First-principles data

compound  symmetry  theory  result
Ba2YO3F  P4/nmm  r2SCAN + spin-orbit coupling  valence-band spin splitting 0.00 meV; spin-splitting parameter α of the valence band 0.00 eV Å; SOC-induced conduction-band spin splitting 0.00 meV; linear spin-splitting coefficient of the conduction band 0.00 eV Å
tetragonal Pd5AgAu4  P4/mmm  r2SCAN  formation energy -0.09 eV/atom
Ag2Mn2GeS6  C2/m  r2SCAN  spacing between the uppermost valence band and the next one of like spin 0.26 eV
tetragonal La2CuTi3O10  I-4m2  r2SCAN shifted to the HSE06 gap  n_o(589 nm) 2.23; real part of the refractive index for E ∥ c at 589 nm 2.20
orthorhombic Y12Ni5Ga  Immm  r2SCAN  ρλ along the worst axis 33.8 ×10⁻¹⁶ Ω m²
triclinic C10H14Cu2N4O8  P-1  HSE06  calculated band gap 4.09 eV
rhombohedral Sr7PoBr12  R-3  r2SCAN+rVV10  formation energy -2.27 eV/atom
hexagonal LuCuAl  P-62m  r2SCAN  interband imaginary permittivity ε″ at 0.5 eV 48; interband imaginary permittivity ε″ at 0.75 eV 40; interband imaginary permittivity ε″ at 1 eV 29; interband imaginary permittivity ε″ at 1.25 eV 23; interband imaginary permittivity ε″ at 1.5 eV 23; interband imaginary permittivity ε″ at 2 eV 17